Simulation summary

Formula  System  Functional  Remark  Shortest adsorbate–surface Cl–Hf distance [Å]  Shortest adsorbate–surface Nb–O distance [Å]  Shortest H-bond distance r(H···Cl), surface O-H donor [Å]  Largest-magnitude change in Nb-Cl bond length on adsorption (signed) [Å]
amorphous HfO₂ bearing 6.7 OH per nm², with adsorbed NbCl₅  coverage 0.84 per nm², intact  r²SCAN+rVV10  one small patch, and a learned potential made the glass; a bond of the surface opens  2.63  1.87  2.17  0.373